reaction Ir(CH2CHCHCH2)(Cp)* + H* → Ir(CH2CHCHCH2)* + CpH* on Ir(211) precovered with 5.5 H per nm², simulation cell of 1.82 nm² in the surface plane / r2SCAN+rVV10//rev-vdW-DF2 (remark: the same calculation in rev-vdW-DF2 missed its lab check on clean surfaces' barriers; the barrier may be far too high, as the path may not begin at the reactant's lowest pose; the barrier may be too low, as DFT didn't follow the whole path; a lower path may have been missed; DFT didn't follow the whole path; the saddle is mainly another motion than the bond's breaking) / E<sub>TS</sub> − E<sub>IS</sub>, with the reactants adsorbed separately as the initial state: 2.50 eV
reaction Rh(MeCp)(chd)* + H* → Rh(chd)* + MeCpH* on Rh(211), MeCpH: 1-methylcyclopentadiene, chd: 1,3-cyclohexadiene / r2SCAN+rVV10//rev-vdW-DF2 (remark: the same calculation in rev-vdW-DF2 missed its lab check; an adsorbate's ring lies on the surface, and has nearly left its metal; the saddle is only one stage's, and another may be higher; a lower path, on which other bonds change too, may exist; DFT didn't follow the whole path; the slab's lower magnetic state isn't used) / E<sub>TS</sub> − E<sub>IS</sub>, with the reactants adsorbed separately as the initial state: 1.13 eV